Simulation summary

| crystal | space group | functional | result |
|---|---|---|---|
| SrCa3Al8 | R3m | r2SCAN | EFG tensor eigenvalue Vzz for Sr -0.23 ×10²¹ V/m²; asymmetry parameter η of the Sr EFG tensor 0.00; Sr quadrupolar coupling constant CQ (absolute value) 1.68 MHz; highest pure quadrupole resonance frequency of strontium 0.281 MHz |
| AgGa4Te7 | Pmn2_1 | r2SCAN+rVV10 | EFG tensor eigenvalue Vzz for Ag 14.7 ×10²¹ V/m²; asymmetry parameter η of the Ag EFG tensor 0.14 |
| Ba4MgGe2N6 | Fddd | r2SCAN | EFG tensor eigenvalue Vzz for Mg 4.76 ×10²¹ V/m²; asymmetry parameter η of the Mg EFG tensor 0.09; Mg quadrupolar coupling constant CQ (absolute value) 22.9 MHz; highest pure quadrupole resonance frequency of magnesium 6.86 MHz; EFG tensor eigenvalue Vzz for Ge 7.97 ×10²¹ V/m²; asymmetry parameter η of the Ge EFG tensor 0.43 |
| MnCr3Te8 | R-3m | r2SCAN+rVV10 | EFG tensor eigenvalue Vzz for Mn -0.64 ×10²¹ V/m²; asymmetry parameter η of the Mn EFG tensor 0.01; Mn quadrupolar coupling constant CQ (absolute value) 5.11 MHz; highest pure quadrupole resonance frequency of manganese 1.53 MHz; EFG tensor eigenvalue Vzz for Cr -0.57 ×10²¹ V/m²; asymmetry parameter η of the Cr EFG tensor 0.07 |
| Au2SbSe | Cm | r2SCAN | EFG tensor eigenvalue Vzz for Sb 25.4 ×10²¹ V/m²; asymmetry parameter η of the Sb EFG tensor 0.29; Sb quadrupolar coupling constant CQ (absolute value) 334 MHz; highest pure quadrupole resonance frequency of antimony 98.6 MHz; EFG tensor eigenvalue Vzz for Se 10.3 ×10²¹ V/m²; asymmetry parameter η of the Se EFG tensor 0.68 |
| CdSe | I4/m | r2SCAN+rVV10 | EFG tensor eigenvalue Vzz for Cd 8.95 ×10²¹ V/m²; asymmetry parameter η of the Cd EFG tensor 0.34; EFG tensor eigenvalue Vzz for Se 6.93 ×10²¹ V/m²; asymmetry parameter η of the Se EFG tensor 0.97 |
| PdTeSe2 | P2/c | r2SCAN | EFG tensor eigenvalue Vzz for Te -65.0 ×10²¹ V/m²; asymmetry parameter η of the Te EFG tensor 0.60; EFG tensor eigenvalue Vzz for Se 11.1 ×10²¹ V/m²; asymmetry parameter η of the Se EFG tensor 0.61 |
| CaZnOS | P6_3mc | r2SCAN | EFG tensor eigenvalue Vzz for S -3.10 ×10²¹ V/m²; asymmetry parameter η of the S EFG tensor 0.00; S quadrupolar coupling constant CQ (absolute value) 5.20 MHz; highest pure quadrupole resonance frequency of sulfur 2.60 MHz |
| YNi4Zn | Cmmm | r2SCAN | EFG tensor eigenvalue Vzz for Y 7.71 ×10²¹ V/m²; asymmetry parameter η of the Y EFG tensor 0.45; EFG tensor eigenvalue Vzz for Zn -6.23 ×10²¹ V/m²; asymmetry parameter η of the Zn EFG tensor 0.98; Zn quadrupolar coupling constant CQ (absolute value) 18.4 MHz; highest pure quadrupole resonance frequency of zinc 4.88 MHz |
| Ba2CaCuMn2F14 | C2/c | r2SCAN+U | EFG tensor eigenvalue Vzz for Ba 4.36 ×10²¹ V/m²; asymmetry parameter η of the Ba EFG tensor 0.28; Ba quadrupolar coupling constant CQ (absolute value) 24.9 MHz; highest pure quadrupole resonance frequency of barium 12.6 MHz; EFG tensor eigenvalue Vzz for Ca -1.89 ×10²¹ V/m²; asymmetry parameter η of the Ca EFG tensor 1 |
| MgNi2Ga2 | P4/mbm | r2SCAN | EFG tensor eigenvalue Vzz for Mg 2.53 ×10²¹ V/m²; asymmetry parameter η of the Mg EFG tensor 0.00; Mg quadrupolar coupling constant CQ (absolute value) 12.2 MHz; highest pure quadrupole resonance frequency of magnesium 3.65 MHz; EFG tensor eigenvalue Vzz for Ni 1.80 ×10²¹ V/m²; asymmetry parameter η of the Ni EFG tensor 0.50 |
| Sc6Mg2N | Fm-3m | r2SCAN | EFG tensor eigenvalue Vzz for Sc -3.02 ×10²¹ V/m²; asymmetry parameter η of the Sc EFG tensor 0.00; Sc quadrupolar coupling constant CQ (absolute value) 16.1 MHz; highest pure quadrupole resonance frequency of scandium 3.44 MHz; EFG tensor eigenvalue Vzz for Mg 0.00 ×10²¹ V/m²; EFG tensor eigenvalue Vzz for N 0.00 ×10²¹ V/m² |